Calculated properties

crystal, case, functional, remark, "ΔE_a,app (covered − clean), with gas-phase reference states [eV]"
reaction Ru(CH2CHCH2)2(cod)* → Ru(CH2CHCH2)(CH2CCH2)(cod)* + H* on Ru(0001) precovered with 7.5 O per nm², "1.59 nm² cell, cod: 1,5-cyclooctadiene", RPBE//rev-vdW-DF2, it binds differently on the clean surface, -0.05